Simulation summary

| Formula | Space group | Case | Theory | Remark | Result |
|---|---|---|---|---|---|
| HoFe4Al8 | I4/mmm | (110)-oriented surface, outermost layer half a layer of Fe, subsurface 2 Al | r²SCAN | 4f moments left out | site-projected magnetic moment of the outermost Fe atoms 2.75 Bohr magnetons |
| CuSb6O8(SO4)2 | P-1 | (01-1)-oriented surface, outermost layer O, subsurface OS | r2SCAN+rVV10 | - | site-projected magnetic moment of the outermost Cu atoms 0.64 Bohr magnetons |